Calculated properties

According to r²SCAN+rVV10, a single Na adatom on the Cu(111) surface has a distance to the nearest Cu atom (at the easiest hop's saddle) of 2.77 Å, a height above the clean surface's outermost atom (at the easiest hop's saddle) of 2.45 Å, a Bader charge (at the easiest hop's saddle) of 0.83 e and a magnitude of its Hirshfeld spin moment (at the easiest hop's saddle) of 0.00 μB.